OH-terminated α-cristobalite SiO2(101) bearing 4.9 single Si–OH groups per square nanometer, F atom (in F5W; bonded to W; accepting an H bond from O; one of 5 alike) of the adsorbed product of the step O-H* + WF6 → O-WF5* + HF, surface coverage 0.61 nm⁻²
functional: PBEsol ΔSCF on r2SCAN+rVV10 geometries
remark: not checked against measurements; the product may have lower forms; less sure, as electrons probably drifted into a level that the hole pulls down
core-level F 1s binding-energy shift (relative to F bonded to W in gaseous WF6): -1.27 eV

a-Al2O3 (7.2 OH/nm²), F atom (bonded to Hf, and to Al of the surface) of intact adsorbed HfF4, surface coverage 0.90 nm⁻²
functional: r2SCAN ΔSCF on r2SCAN+rVV10 geometries
remark: not checked against measurements; one small patch, and a learned potential made the glass; the surface is metastable, as it has a lower form; a bond of the surface opens
core-level F 1s binding-energy shift (relative to F bonded to Hf in gaseous HfF4): -2.34 eV
initial-state part of the F 1s shift (relative to F bonded to Hf in gaseous HfF4): -1.52 eV
final-state (screening) part of the F 1s shift (relative to F bonded to Hf in gaseous HfF4): -0.82 eV

m-hafnia, fluorine–tin complex (F_O–Sn_Hf), charge +1, on the O site with 3 Hf at 2.04 to 2.14 Å, atom: F with 2 Hf at 2.13 to 2.16 Å, 1 Sn at 2.35 Å and 4 O at 2.50 to 2.72 Å, part of the defect
functional: HSE06 ΔSCF on r2SCAN geometries
remark: such values missed their lab check, which had only other elements
core-level F 1s binding-energy shift (relative to F on O's site at charge +1): -0.23 eV

bare Si(100), with buckled dimers (p(2×2)), F atom (bonded to C; one of 2 alike) of intact adsorbed CF2, coverage 0.85 per nm²
functional: r2SCAN ΔSCF on r2SCAN+rVV10 geometries
remark: not checked against measurements
core-level F 1s binding-energy shift (relative to F bonded to C in gaseous CF2): -4.34 eV
initial-state part of the F 1s shift (relative to F bonded to C in gaseous CF2): -1.37 eV
final-state (screening) part of the F 1s shift (relative to F bonded to C in gaseous CF2): -2.97 eV